Computed values

[GGA-PBEsol] Nb3TaCa3N8 [R-3m], point defect P_N (3-fold site), 12.5% P: near-Fermi-level density of states (DOS, window half-width ≈ 0.4 eV) = 0.274 states/eV per atom
[HSE03] IrCo2Al3 [P4/mmm], In substituting for Ir, 1 in 4: near-Fermi-level density of states (DOS, window half-width ≈ 0.4 eV) = 0.234 states/eV per atom, DOS spin polarization near EF = -0.69 %, largest single-site spin moment (m_max) = 1.168 μB
[GGA-PBEsol] SnInNi3S2 [R-3m]: near-Fermi-level density of states (DOS, window half-width ≈ 0.4 eV) = 0.483 states/eV per atom
[GGA-PBEsol] Cu3Fe4DyO12 [Im-3], point defect Va_Cu^0, 40-atom cell: near-Fermi-level density of states (DOS, window half-width ≈ 0.4 eV) = 0.764 states/eV per atom, DOS spin polarization near EF = -52.46 %, total magnetic moment per cell = 23.52 μB, largest single-site spin moment (m_max) = 4.919 μB
[r2SCAN+rVV10] La5Si3O [P6_3/mcm], point defect F_O, 1 in 4: near-Fermi-level density of states (DOS, window half-width ≈ 0.4 eV) = 0.583 states/eV per atom
[GGA-PBEsol] full-Heusler AlFeCo2, point defect Ge_Al, 1 in 8 (remark: doubtful): near-Fermi-level density of states (DOS, window half-width ≈ 0.4 eV) = 0.505 states/eV per atom, DOS spin polarization near EF = -17.41 %
[r²SCAN] Pt7ScCa2P3 [I-4m2], point defect Ne_i^0, 26-atom cell: near-Fermi-level density of states (DOS, window half-width ≈ 0.4 eV) = 0.307 states/eV per atom
[r2SCAN+SOC] L12 Ir3V, point defect In_V, 1 in 8: near-Fermi-level density of states (DOS, window half-width ≈ 0.4 eV) = 0.587 states/eV per atom
[HISS] Sr3IrN3 [P63/m] (remark: doubtful: the average over energy may be far from the value at the Fermi level itself, and can even change the other way): near-Fermi-level density of states (DOS, window half-width ≈ 0.4 eV) = 0.095 states/eV per atom
[r²SCAN] Ni14FeSi [P4/mmm], point defect Va_Ni^0 (site 3 of 5), 32-atom cell: near-Fermi-level density of states (DOS, window half-width ≈ 0.4 eV) = 0.946 states/eV per atom, DOS spin polarization near EF = -62.96 %, total magnetic moment per cell = 23.07 μB, largest single-site spin moment (m_max) = 3.146 μB
[HSE] Ir4Ca4SO13 [P1], close pair: near-Fermi-level density of states (DOS, window half-width ≈ 0.4 eV) = 0.355 states/eV per atom
[r²SCAN] Fe2NiSn3 [Cmmm]: near-Fermi-level density of states (DOS, window half-width ≈ 0.4 eV) = 0.637 states/eV per atom, DOS spin polarization near EF = -23.32 %, largest single-site spin moment (m_max) = 2.575 μB